{"formula": "Ta6CN2", "sg": "P-31m, #162", "xc": "SevenNet-0 (machine-learned potential)", "remark": "without LO-TO splitting", "highest Γ-point phonon frequency [cm^-1]": 543}
{"formula": "TaNbTi2C3", "sg": "R3m", "xc": "PBEsol", "remark": "without LO-TO splitting", "highest Γ-point phonon frequency [cm^-1]": 697}
{"formula": "TiMo", "sg": "Pm-3m, #221", "xc": "r2SCAN", "remark": "without LO-TO splitting", "highest Γ-point phonon frequency [cm^-1]": 247}
{"formula": "SnPb4STe4", "sg": "R-3m, #166", "case": "-1% biaxial strain in the (10-10) plane", "xc": "r2SCAN", "remark": "without LO-TO splitting", "highest Γ-point phonon frequency [cm^-1]": 186}
{"formula": "LaAg2Al2", "sg": "I4/mmm", "case": "+1.5% biaxial strain in the (110) plane", "xc": "PET-MAD-S 1.6 (machine-learned potential)", "remark": "doubtful: it relaxed to a cell whose proportions differ from the given one's by over 8%; without LO-TO splitting", "highest Γ-point phonon frequency [cm^-1]": 323}
{"formula": "MoSi2-type AlAu2", "sg": "I4/mmm, #139", "xc": "PBEsol", "remark": "without LO-TO splitting", "highest Γ-point phonon frequency [cm^-1]": 201}
{"formula": "AlNi4Ge3", "sg": "Im-3m, #229", "xc": "HSE06", "remark": "without LO-TO splitting", "highest Γ-point phonon frequency [cm^-1]": 288}
{"formula": "InLaF6", "sg": "Fm-3m, #225", "case": "+1% biaxial strain in the (001) plane", "xc": "vdW-DF3-opt1", "remark": "without LO-TO splitting", "highest Γ-point phonon frequency [cm^-1]": 566}
{"formula": "GaInB2N4", "sg": "I-42m, #121", "xc": "PBEsol", "remark": "without LO-TO splitting", "highest Γ-point phonon frequency [cm^-1]": 897}
{"formula": "SrPdCuZn", "sg": "R3m", "xc": "PBEsol", "remark": "without LO-TO splitting", "highest Γ-point phonon frequency [cm^-1]": 223}
{"formula": "CuZr4Hf", "sg": "P4/mmm, #123", "xc": "PET-MAD-S 1.6 (machine-learned potential)", "remark": "without LO-TO splitting", "highest Γ-point phonon frequency [cm^-1]": 188}
{"formula": "Zn2MgS3", "sg": "P3m1, #156", "xc": "PET-OMAD-S (machine-learned potential)", "remark": "without LO-TO splitting", "highest Γ-point phonon frequency [cm^-1]": 407}
{"formula": "cubic perovskite BaMoO3", "sg": "Pm-3m", "case": "+1.2% biaxial strain in the (001) plane", "xc": "PBEsol+U", "remark": "without LO-TO splitting", "highest Γ-point phonon frequency [cm^-1]": 586}
{"formula": "Hg3SSeTe", "sg": "Cm, #8", "case": "on the lattice of Cd3SSeTe", "xc": "SevenNet-0 (machine-learned potential)", "remark": "without LO-TO splitting", "highest Γ-point phonon frequency [cm^-1]": 231}
{"formula": "W3Ta8Mo", "sg": "Immm", "case": "at 4 GPa", "xc": "EAM (force field)", "remark": "without LO-TO splitting", "highest Γ-point phonon frequency [cm^-1]": 215}
{"formula": "PtZr6Sb2", "sg": "P-62m, #189", "case": "+1.2% biaxial strain in the (11-20) plane", "xc": "SevenNet-l3i5 (machine-learned potential)", "remark": "without LO-TO splitting", "highest Γ-point phonon frequency [cm^-1]": 205}
{"formula": "Al4CdAs4S", "sg": "R3m, #160", "xc": "r2SCAN", "remark": "without LO-TO splitting", "highest Γ-point phonon frequency [cm^-1]": 457}
{"formula": "GeSiCSn", "sg": "R3m, #160", "xc": "HSE06", "remark": "without LO-TO splitting", "highest Γ-point phonon frequency [cm^-1]": 736}
{"formula": "Ti2WCu", "sg": "P4/mmm", "xc": "LDA", "remark": "without LO-TO splitting", "highest Γ-point phonon frequency [cm^-1]": 310}
{"formula": "AuTi4C2Sb", "sg": "P-6m2, #187", "xc": "PET-OMat-S (machine-learned potential)", "remark": "without LO-TO splitting", "highest Γ-point phonon frequency [cm^-1]": 595}
{"formula": "KLaTi2O6", "sg": "C2/m", "xc": "MACE-MPA-0 (machine-learned potential)", "remark": "without LO-TO splitting", "highest Γ-point phonon frequency [cm^-1]": 788}
{"formula": "C15 Cr2Nb", "xc": "MACE-MPA-0 (machine-learned potential)", "remark": "without LO-TO splitting", "highest Γ-point phonon frequency [cm^-1]": 302}
{"formula": "BaZnGa2Al", "sg": "I-4m2", "case": "-1% uniaxial strain along [001]", "xc": "r2SCAN", "remark": "without LO-TO splitting", "highest Γ-point phonon frequency [cm^-1]": 256}
{"formula": "SiSn", "sg": "R-3m, #166", "xc": "PBEsol", "remark": "without LO-TO splitting", "highest Γ-point phonon frequency [cm^-1]": 447}
{"formula": "AlFeMn2", "sg": "F-43m, #216", "xc": "r2SCAN", "remark": "doubtful: the result may have an error that comes from the set-up or the analysis; without LO-TO splitting", "highest Γ-point phonon frequency [cm^-1]": 290}
{"formula": "BeCa3N2O", "sg": "P4/mmm, #123", "xc": "SevenNet-0 (machine-learned potential)", "remark": "without LO-TO splitting", "highest Γ-point phonon frequency [cm^-1]": 1250}
{"formula": "Cd3S2Se", "sg": "Immm, #71", "xc": "MACE-MPA-0 (machine-learned potential)", "remark": "without LO-TO splitting", "highest Γ-point phonon frequency [cm^-1]": 216}
{"formula": "B33 AlZr", "xc": "PBEsol", "remark": "without LO-TO splitting", "highest Γ-point phonon frequency [cm^-1]": 391}
{"formula": "Ag3SO4F", "sg": "P-43m, #215", "case": "-3% uniaxial strain along [110], other dimensions held", "xc": "r2SCAN", "remark": "without LO-TO splitting", "highest Γ-point phonon frequency [cm^-1]": 1076}
{"formula": "Sn2Si2CGe3", "sg": "Amm2, #38", "case": "-1.5% uniaxial strain along [001]", "xc": "r2SCAN", "remark": "without LO-TO splitting", "highest Γ-point phonon frequency [cm^-1]": 531}
{"formula": "ZnCd2MgSO3", "sg": "Pm, #6", "xc": "PBEsol", "remark": "without LO-TO splitting", "highest Γ-point phonon frequency [cm^-1]": 519}
{"formula": "HfSeH2", "sg": "R3m, #160", "case": "-2.25% biaxial strain in the (0001) plane", "xc": "rev-vdW-DF2", "remark": "without LO-TO splitting", "highest Γ-point phonon frequency [cm^-1]": 1524}